First-principles data

CuNiZn2 (space group Cmmm)
functional: r2SCAN meta-GGA
g(E_F): 0.42 per eV per atom

CeNSb (space group P4/nmm)
functional: r2SCAN meta-GGA
g(E_F): 0.47 per eV per atom

CaPtGe2Si (space group I4mm)
functional: r2SCAN meta-GGA
g(E_F): 0.30 per eV per atom

AgMg4Y5 (space group P4/mmm)
functional: r2SCAN meta-GGA
g(E_F): 0.87 per eV per atom

Mg4Zn3 (space group P6/mmm)
functional: r2SCAN meta-GGA
g(E_F): 0.32 per eV per atom

GaZn2Zr2 (space group C2/m)
functional: r2SCAN meta-GGA
g(E_F): 0.42 per eV per atom

Ga4Pd2Y3 (space group C2/m)
functional: r2SCAN meta-GGA
g(E_F): 0.28 per eV per atom

Ca2Au15In2 (space group R-3m)
functional: r2SCAN meta-GGA
g(E_F): 0.37 per eV per atom

In5Sn (space group R32)
functional: r2SCAN meta-GGA
g(E_F): 0.47 per eV per atom

AuCuZn2 (space group I-4m2)
functional: r2SCAN meta-GGA
g(E_F): 0.22 per eV per atom

CuLa2Pt (space group Amm2)
functional: r2SCAN meta-GGA
g(E_F): 0.95 per eV per atom

Au3In2Si (space group Cmcm)
functional: r2SCAN meta-GGA
g(E_F): 0.26 per eV per atom

NiSr2Zn2 (space group C2/m)
functional: r2SCAN meta-GGA
g(E_F): 0.68 per eV per atom

Cu10LaSr (space group Pmmm)
functional: r2SCAN meta-GGA
g(E_F): 0.47 per eV per atom

BaBiIn2 (space group Cmcm)
functional: r²SCAN+rVV10
g(E_F): 0.39 per eV per atom

In2LaRu (space group Cmcm)
functional: r2SCAN meta-GGA
g(E_F): 0.40 per eV per atom